Computed values

formula; system; theory; remark; ΔRA relative to the clean boundary [fΩ m²]; specific resistance [fΩ m²]; R̄ [%]; area-normalized Landauer conductance [×10¹⁵ S/m²]
B in an interstitial site of the Σ3 (111)[1-10] symmetric tilt boundary of CsCl-type NiAl; 7.04 solute atoms per nm²; r2SCAN + Landauer transport; "this method missed its lab check on pure metals' clean boundaries; the solute changed the boundary's structure; may not be converged"; 0.448; 1.15; 55.3; 0.4823